Compound, Symmetry, System, Functional, Remark, Result
SnSSe, -, "2D form, isotropic in-plane strain of +3%", LDA, -, min. optical phonon freq. at Γ (imag. as negative) 137.7 cm^-1
In2PAs, "Cm, #8", -, MACE-MPA-0 (machine-learned potential), -, volume per atom 28.1 Å3/atom
PbGe2S3, Immm, -, MACE-MPA-0 (machine-learned potential), -, formation enthalpy -0.28 eV/atom
Mo2SSe3, "P3m1, #156", +2% equibiaxial strain in (0001), r2SCAN+D3(BJ), -, εzz (z normal to the (0001) plane) -0.808 %
perovskite SrVO3, -, -, HSE06, doubtful, net spin moment 0.20 μB/atom
YSc2In3N6, "P3m1, #156", -, PBEsol, -, formation enthalpy -0.91 eV/atom
MnPt5Ni6, "P4/mmm, #123", -1% equibiaxial strain in (001), r²SCAN, -, calculated energy gap 0.00 eV
Ca2TiNbO6, "P4/mmm, #123", lattice fixed to that of Sr2TiNbO6, PBEsol, -, calculated energy gap 0.00 eV
Mn6AlSnC2, "P4/mmm, #123", -, rSCAN, -, density of states within about 0.2 eV of the Fermi energy 0.725 states/eV per atom; degree of spin polarisation around EF -22.63 %; largest local magnetic moment (spin contribution) 2.762 μ_B
Sn2GeSi, "P-4m2, #115", -1.5% equibiaxial strain in (001), PBE+D3, -, volume per atom 28.3 Å3/atom
CsCl-type PdLi, "Pm-3m, #221", -1% equibiaxial strain in (001), PBEsol, -, ρ 7.339 g cm⁻³; avg. NN distance rNN 2.554 Å; minimum first-shell distance around Li 2.554 Å; longest Li–X distance (X = first-shell neighbor) 2.554 Å; εzz (z normal to the (001) plane) 1.551 %
Sr2ZrSnO6, Pmna, -, revTPSS, -, calculated energy gap 2.72 eV